Calculated properties

With r²SCAN, we obtain for orthorhombic FeNiPt in Amm2 a PDOS(EF) of iron 3d orbitals per eV per atom of Fe of 0.74, a PDOS(EF) of nickel 3d orbitals per eV per atom of Ni of 0.52 and a PDOS(EF) of platinum 5d orbitals per eV per atom of Pt of 0.24.

Calculations on La8P3Te4Se in R-3m with r²SCAN+rVV10 yield a PDOS(EF) of lanthanum 5d orbitals per eV per atom of La of 0.59, a PDOS(EF) of lanthanum 4f orbitals per eV per atom of La of 0.091, a PDOS(EF) of phosphorus 3p orbitals per eV per atom of P of 0.049, a PDOS(EF) of tellurium 5s orbitals per eV per atom of Te of 0.002, a PDOS(EF) of tellurium 5p orbitals per eV per atom of Te of 0.066 and a PDOS(EF) of selenium 4p orbitals per eV per atom of Se of 0.038.

With r²SCAN+U, we obtain for rhombohedral La2CuNiO6 in R-3 a PDOS(EF) of lanthanum 5d orbitals per eV per atom of La of 0.010, a PDOS(EF) of lanthanum 4f orbitals per eV per atom of La of 0.003, a PDOS(EF) of copper 3d orbitals per eV per atom of Cu of 0.28, a PDOS(EF) of nickel 3d orbitals per eV per atom of Ni of 0.29 and a PDOS(EF) of oxygen 2p orbitals per eV per atom of O of 0.11.

With r²SCAN, we obtain for orthorhombic BaPd2In in Pmmn a PDOS(EF) of barium 5d orbitals per eV per atom of Ba of 0.28, a PDOS(EF) of palladium 4d orbitals per eV per atom of Pd of 0.13, a PDOS(EF) of indium 5s orbitals per eV per atom of In of 0.057 and a PDOS(EF) of indium 5p orbitals per eV per atom of In of 0.56.